Computed values

chalcopyrite BeSiN2
functional: DFT-HSE06
magnetization M: 0.00 μB per atom

tetragonal Cd2TeI2 in #119
functional: r²SCAN+rVV10
magnetization M: 0.00 μB per atom

ScIn5GaAl5TeS17 in P1
functional: DFT-HSE06
magnetization M: 0.00 μB per atom

orthorhombic MoO3 in #33
functional: r²SCAN+U
magnetization M: 0.00 μB per atom

TiB3O6 in P63cm
functional: DFT-r2SCAN
magnetization M: 0.00 μB per atom

LuCo4Si2 in P42/mnm
functional: DFT-r2SCAN
remark: the magnetic order is undecided
magnetization M: 0.77 μB per atom

hexagonal LiV26N27 in #187
functional: DFT-r2SCAN
magnetization M: 0.00 μB per atom

monoclinic NaCa3GdPd11O16 in #8
functional: DFT-r2SCAN
remark: the magnetic order is undecided
magnetization M: 0.22 μB per atom

orthorhombic Sr2Zn3In5 in #72
functional: DFT-r2SCAN
magnetization M: 0.00 μB per atom

rhombohedral Ti3H in #160
functional: DFT-r2SCAN
magnetization M: 0.00 μB per atom

rhombohedral CdSnTe2 in #160
functional: HSE06+D3
magnetization M: 0.00 μB per atom

tetragonal CuGaSi2P4 in #121
functional: DFT-r2SCAN
magnetization M: 0.00 μB per atom

triclinic YAlI2Br4 in #2
functional: r²SCAN+D4
magnetization M: 0.00 μB per atom

cubic HfPdAuIn in #216
functional: DFT-r2SCAN
magnetization M: 0.00 μB per atom

monoclinic Rb3Zr2I7 in #15
functional: r²SCAN+rVV10
magnetization M: 0.00 μB per atom

hexagonal Fe5Pd in #191
functional: DFT-r2SCAN
magnetization M: 2.36 μB per atom